Computed values

Q: What does r2SCAN give for NaNbMoB6 in R3m?
A: The phonon-limited resistivity at 300 K along the best direction in r2SCAN is 14.86 μΩ cm, the ratio of the highest to the lowest resistivity by direction in r2SCAN is 1.26, the phonon-limited resistivity at 77 K by Ziman's formula in r2SCAN is 1.03 μΩ cm, the rise of the phonon-limited resistivity with temperature at 300 K in r2SCAN is 0.508 % per K, the Drude lifetime of the electrons at 300 K in r2SCAN is 39.3 fs and the plasma energy in r2SCAN is 2.69 eV.

Task: estimate the r2SCAN result for cubic Ga<sub>3</sub>Li in Pm-3m, No. 221.
Answer: phonon-limited resistivity at 300 K along the best direction in r2SCAN 7.23 μΩ cm

Task: estimate the r2SCAN result for orthorhombic Ti<sub>3</sub>B<sub>4</sub> in Immm, No. 71.
Answer: phonon-limited resistivity at 300 K along the best direction in r2SCAN 8.38 μΩ cm, ratio of the highest to the lowest resistivity by direction in r2SCAN 2.24, phonon-limited resistivity at 77 K by Ziman's formula in r2SCAN 0.44 μΩ cm, rise of the phonon-limited resistivity with temperature at 300 K 0.505 % per K, Drude lifetime of the electrons at 300 K in r2SCAN 22.8 fs and plasma energy in r2SCAN 4.07 eV

Q: What does r2SCAN give for trigonal ZnCu<sub>2</sub>Pd<sub>3</sub> in P-3m1, No. 164?
A: The phonon-limited resistivity at 300 K along the best direction in r2SCAN is 2.68 μΩ cm, the ratio of the highest to the lowest resistivity by direction in r2SCAN is 1.08, the phonon-limited resistivity at 77 K by Ziman's formula in r2SCAN is 0.48 μΩ cm, the rise of the phonon-limited resistivity with temperature at 300 K in r2SCAN is 0.357 % per K, the Drude lifetime of the electrons at 300 K in r2SCAN is 57.1 fs and the plasma energy in r2SCAN is 5.51 eV.

Q: What does r2SCAN give for cubic Si<sub>7</sub>As in P-43m, No. 215?
A: The phonon-limited resistivity at 300 K along the best direction in r2SCAN is 32.48 μΩ cm, the ratio of the highest to the lowest resistivity by direction in r2SCAN is 1, the phonon-limited resistivity at 77 K by Ziman's formula in r2SCAN is 3.85 μΩ cm, the rise of the phonon-limited resistivity with temperature at 300 K in r2SCAN is 0.41 % per K, the Drude lifetime of the electrons at 300 K in r2SCAN is 11.1 fs and the plasma energy in r2SCAN is 3.68 eV.

Q: What does r2SCAN give for trigonal La<sub>2</sub>PI<sub>2</sub> in P-3m1, No. 164?
A: The phonon-limited resistivity at 300 K along the best direction in r2SCAN is 36.99 μΩ cm.

Task: estimate the r2SCAN result for Heusler SnCuRh<sub>2</sub> in Fm-3m, No. 225.
Answer: phonon-limited resistivity at 300 K along the best direction in r2SCAN 4.76 μΩ cm, ratio of the highest to the lowest resistivity by direction in r2SCAN 1, phonon-limited resistivity at 77 K by Ziman's formula in r2SCAN 0.81 μΩ cm, rise of the phonon-limited resistivity with temperature at 300 K in r2SCAN 0.356 % per K, Drude lifetime of the electrons at 300 K in r2SCAN 39.7 fs and plasma energy in r2SCAN 5.09 eV

Q: What does r2SCAN give for orthorhombic RhCuBa<sub>2</sub>N<sub>2</sub> in Pmmm, No. 47?
A: The phonon-limited resistivity at 300 K along the best direction in r2SCAN is 5.27 μΩ cm, the ratio of the highest to the lowest resistivity by direction in r2SCAN is 33.47, the phonon-limited resistivity at 77 K by Ziman's formula in r2SCAN is 2.28 μΩ cm, the rise of the phonon-limited resistivity with temperature at 300 K in r2SCAN is 0.409 % per K, the Drude lifetime of the electrons at 300 K in r2SCAN is 27.7 fs and the plasma energy in r2SCAN is 3.48 eV.

Q: What does r2SCAN give for fluorite-type CuAl2 in Fm-3m?
A: The phonon-limited resistivity at 300 K along the best direction in r2SCAN is 4.02 μΩ cm, the ratio of the highest to the lowest resistivity by direction in r2SCAN is 1, the phonon-limited resistivity at 77 K by Ziman's formula in r2SCAN is 0.36 μΩ cm, the rise of the phonon-limited resistivity with temperature at 300 K in r2SCAN is 0.405 % per K, the Drude lifetime of the electrons at 300 K in r2SCAN is 18.2 fs and the plasma energy in r2SCAN is 8.17 eV.

Task: estimate the r2SCAN result for ScRh3 in Pm-3m.
Answer: phonon-limited resistivity at 300 K along the best direction in r2SCAN 14.18 μΩ cm, ratio of the highest to the lowest resistivity by direction in r2SCAN 1, phonon-limited resistivity at 77 K by Ziman's formula in r2SCAN 2.14 μΩ cm, rise of the phonon-limited resistivity with temperature at 300 K in r2SCAN 0.36 % per K, Drude lifetime of the electrons at 300 K 9.6 fs and plasma energy in r2SCAN 5.99 eV

Q: What does r2SCAN give for tetragonal indium bismuthide in P4/nmm, No. 129?
A: The phonon-limited resistivity at 300 K along the best direction in r2SCAN is 40.65 μΩ cm, the ratio of the highest to the lowest resistivity by direction in r2SCAN is 1.85, the phonon-limited resistivity at 77 K by Ziman's formula in r2SCAN is 11.15 μΩ cm, the rise of the phonon-limited resistivity with temperature at 300 K in r2SCAN is 0.338 % per K, the Drude lifetime of the electrons at 300 K in r2SCAN is 9.5 fs and the plasma energy in r2SCAN is 3.28 eV.

Task: estimate the r2SCAN result for cubic Os<sub>2</sub>TiHf in Fm-3m, No. 225.
Answer: phonon-limited resistivity at 300 K along the best direction in r2SCAN 5.66 μΩ cm, ratio of the highest to the lowest resistivity by direction in r2SCAN 1, phonon-limited resistivity at 77 K by Ziman's formula in r2SCAN 0.73 μΩ cm, rise of the phonon-limited resistivity with temperature at 300 K in r2SCAN 0.375 % per K, Drude lifetime of the electrons at 300 K 84.4 fs and plasma energy in r2SCAN 3.20 eV

Q: What does r2SCAN give for Th3AlSi3H2 in P-62m?
A: The phonon-limited resistivity at 300 K along the best direction in r2SCAN is 108.18 μΩ cm, the ratio of the highest to the lowest resistivity by direction in r2SCAN is 1.1, the phonon-limited resistivity at 77 K by Ziman's formula in r2SCAN is 17.13 μΩ cm, the rise of the phonon-limited resistivity with temperature at 300 K is 0.37 % per K, the Drude lifetime of the electrons at 300 K in r2SCAN is 10.0 fs and the plasma energy in r2SCAN is 2.10 eV.

Q: What does r2SCAN give for cubic ZnPtRhSc in F-43m, No. 216?
A: The phonon-limited resistivity at 300 K along the best direction in r2SCAN is 14.08 μΩ cm, the ratio of the highest to the lowest resistivity by direction in r2SCAN is 1, the phonon-limited resistivity at 77 K by Ziman's formula in r2SCAN is 2.38 μΩ cm, the rise of the phonon-limited resistivity with temperature at 300 K in r2SCAN is 0.359 % per K, the Drude lifetime of the electrons at 300 K is 21.4 fs and the plasma energy in r2SCAN is 4.03 eV.

Task: estimate the r2SCAN result for tetragonal NiSrGe<sub>3</sub> in I4mm, No. 107.
Answer: phonon-limited resistivity at 300 K along the best direction in r2SCAN 17.77 μΩ cm, ratio of the highest to the lowest resistivity by direction in r2SCAN 1.55, phonon-limited resistivity at 77 K by Ziman's formula 3.26 μΩ cm, rise of the phonon-limited resistivity with temperature at 300 K in r2SCAN 0.359 % per K, Drude lifetime of the electrons at 300 K in r2SCAN 10.5 fs and plasma energy in r2SCAN 4.82 eV

Task: estimate the r2SCAN result for ScCuBe4 in P-6m2.
Answer: phonon-limited resistivity at 300 K along the best direction in r2SCAN 10.08 μΩ cm, ratio of the highest to the lowest resistivity by direction in r2SCAN 1.72, phonon-limited resistivity at 77 K by Ziman's formula in r2SCAN 0.97 μΩ cm, rise of the phonon-limited resistivity with temperature at 300 K 0.464 % per K, Drude lifetime of the electrons at 300 K in r2SCAN 13.4 fs and plasma energy in r2SCAN 5.11 eV

Task: estimate the r2SCAN result for hexagonal RhYGeH<sub>2</sub> in P6<sub>3</sub>/mmc, No. 194.
Answer: phonon-limited resistivity at 300 K along the best direction in r2SCAN 34.51 μΩ cm

Q: What does r2SCAN give for orthorhombic Al<sub>3</sub>Hf<sub>2</sub> in Fdd2, No. 43?
A: The phonon-limited resistivity at 300 K along the best direction in r2SCAN is 22.56 μΩ cm.

Q: What does r2SCAN give for tetragonal Pd<sub>2</sub>CaSrH<sub>4</sub> in P4/mmm, No. 123?
A: The phonon-limited resistivity at 300 K along the best direction in r2SCAN is 9.08 μΩ cm, the ratio of the highest to the lowest resistivity by direction in r2SCAN is 1.76, the phonon-limited resistivity at 77 K by Ziman's formula in r2SCAN is 0.84 μΩ cm, the rise of the phonon-limited resistivity with temperature at 300 K is 0.60 % per K, the Drude lifetime of the electrons at 300 K in r2SCAN is 13.6 fs and the plasma energy in r2SCAN is 5.82 eV.

Task: estimate the r2SCAN result for tetragonal Pd<sub>2</sub>RaP<sub>2</sub> in P4/mmm, No. 123.
Answer: phonon-limited resistivity at 300 K along the best direction in r2SCAN 15.08 μΩ cm, ratio of the highest to the lowest resistivity by direction in r2SCAN 3.63, phonon-limited resistivity at 77 K by Ziman's formula in r2SCAN 3.16 μΩ cm, rise of the phonon-limited resistivity with temperature at 300 K in r2SCAN 0.37 % per K, Drude lifetime of the electrons at 300 K in r2SCAN 13.2 fs and plasma energy in r2SCAN 4.32 eV

Q: What does r2SCAN give for tetragonal La<sub>2</sub>H<sub>5</sub> in P4/mmm, No. 123?
A: The phonon-limited resistivity at 300 K along the best direction in r2SCAN is 54.84 μΩ cm, the ratio of the highest to the lowest resistivity by direction in r2SCAN is 2.43, the phonon-limited resistivity at 77 K by Ziman's formula in r2SCAN is 12.13 μΩ cm, the rise of the phonon-limited resistivity with temperature at 300 K is 0.399 % per K, the Drude lifetime of the electrons at 300 K in r2SCAN is 11.6 fs and the plasma energy in r2SCAN is 2.48 eV.

Q: What does r2SCAN give for tetragonal AlPt<sub>4</sub>MgSi in P4/mmm, No. 123?
A: The phonon-limited resistivity at 300 K along the best direction in r2SCAN is 3.61 μΩ cm, the ratio of the highest to the lowest resistivity by direction in r2SCAN is 1.56, the phonon-limited resistivity at 77 K by Ziman's formula in r2SCAN is 0.82 μΩ cm, the rise of the phonon-limited resistivity with temperature at 300 K in r2SCAN is 0.366 % per K, the Drude lifetime of the electrons at 300 K in r2SCAN is 22.8 fs and the plasma energy in r2SCAN is 6.73 eV.

Q: What does r2SCAN give for tetragonal Tl<sub>2</sub>Rh<sub>4</sub>MgSc in P4/mmm, No. 123?
A: The phonon-limited resistivity at 300 K along the best direction in r2SCAN is 9.27 μΩ cm, the ratio of the highest to the lowest resistivity by direction in r2SCAN is 1.04, the phonon-limited resistivity at 77 K by Ziman's formula in r2SCAN is 1.64 μΩ cm, the rise of the phonon-limited resistivity with temperature at 300 K in r2SCAN is 0.36 % per K, the Drude lifetime of the electrons at 300 K is 41.2 fs and the plasma energy in r2SCAN is 3.54 eV.

Task: estimate the r2SCAN result for La4SiTe3 in I4/mmm.
Answer: phonon-limited resistivity at 300 K along the best direction in r2SCAN 26.60 μΩ cm

Q: What does r2SCAN give for ZrBe2H2 in P-3m1?
A: The phonon-limited resistivity at 300 K along the best direction in r2SCAN is 12.16 μΩ cm, the ratio of the highest to the lowest resistivity by direction in r2SCAN is 1.63, the phonon-limited resistivity at 77 K by Ziman's formula in r2SCAN is 1.11 μΩ cm, the rise of the phonon-limited resistivity with temperature at 300 K in r2SCAN is 0.565 % per K, the Drude lifetime of the electrons at 300 K is 92.1 fs and the plasma energy in r2SCAN is 1.80 eV.

Task: estimate the r2SCAN result for hexagonal NbTiB<sub>4</sub> in P6/mmm, No. 191.
Answer: phonon-limited resistivity at 300 K along the best direction in r2SCAN 5.79 μΩ cm, ratio of the highest to the lowest resistivity by direction in r2SCAN 1.06, phonon-limited resistivity at 77 K by Ziman's formula 0.28 μΩ cm, rise of the phonon-limited resistivity with temperature at 300 K in r2SCAN 0.50 % per K, Drude lifetime of the electrons at 300 K in r2SCAN 18.0 fs and plasma energy in r2SCAN 6.79 eV

Task: estimate the r2SCAN result for hexagonal BeThSi in P6<sub>3</sub>/mmc, No. 194.
Answer: phonon-limited resistivity at 300 K along the best direction in r2SCAN 10.82 μΩ cm, ratio of the highest to the lowest resistivity by direction in r2SCAN 1.42, phonon-limited resistivity at 77 K by Ziman's formula in r2SCAN 1.41 μΩ cm, rise of the phonon-limited resistivity with temperature at 300 K in r2SCAN 0.41 % per K, Drude lifetime of the electrons at 300 K 40.1 fs and plasma energy in r2SCAN 3.19 eV

Task: estimate the r2SCAN result for tetragonal InAgPt<sub>2</sub> in I4/mmm, No. 139.
Answer: phonon-limited resistivity at 300 K along the best direction in r2SCAN 2.88 μΩ cm, ratio of the highest to the lowest resistivity by direction in r2SCAN 1.73, phonon-limited resistivity at 77 K by Ziman's formula in r2SCAN 0.83 μΩ cm, rise of the phonon-limited resistivity with temperature at 300 K in r2SCAN 0.345 % per K, Drude lifetime of the electrons at 300 K in r2SCAN 24.5 fs and plasma energy in r2SCAN 7.06 eV

Task: estimate the r2SCAN result for cubic BiNiZr in F-43m, No. 216.
Answer: phonon-limited resistivity at 300 K along the best direction in r2SCAN 51.97 μΩ cm

Q: What does r2SCAN give for tetragonal RhYSi<sub>3</sub> in I4mm, No. 107?
A: The phonon-limited resistivity at 300 K along the best direction in r2SCAN is 25.94 μΩ cm, the ratio of the highest to the lowest resistivity by direction in r2SCAN is 1.14, the phonon-limited resistivity at 77 K by Ziman's formula in r2SCAN is 3.60 μΩ cm, the rise of the phonon-limited resistivity with temperature at 300 K in r2SCAN is 0.383 % per K, the Drude lifetime of the electrons at 300 K in r2SCAN is 9.2 fs and the plasma energy in r2SCAN is 4.43 eV.

Task: estimate the r2SCAN result for tetragonal Al<sub>3</sub>AgY in I-4m2, No. 119.
Answer: phonon-limited resistivity at 300 K along the best direction in r2SCAN 11.52 μΩ cm

Q: What does r2SCAN give for zirconium carbosulfide MAX phase?
A: The phonon-limited resistivity at 300 K along the best direction in r2SCAN is 13.40 μΩ cm.